First-principles data

At the MACE-MPA-0 (machine-learned potential) level, Ti5CuNi2 (P4/mmm) shows an incompressibility of 127 GPa.

At the r²SCAN level, Mn2C (P63/mmc) shows an incompressibility of 340 GPa.

According to PBEsol, SrCu (P63/mmc) has an incompressibility of 26 GPa.

At the PET-OMat-S (machine-learned potential) level, Cu2InSn (Pmmn) (geometry optimized from Pmmn) shows an incompressibility of 70 GPa.

At the PBEsol level, V2WFe (Fm-3m) shows an incompressibility of 256 GPa.

According to PBEsol, SrZnBiSb (I4/mmm) has an incompressibility of 40 GPa.

According to PET-OMat-S (machine-learned potential), Co3AuNi4 (Cm) has an incompressibility of 181 GPa.

At the PBEsol level, Pb4Cd2Se5Te (P-3m1) shows an incompressibility of 57 GPa.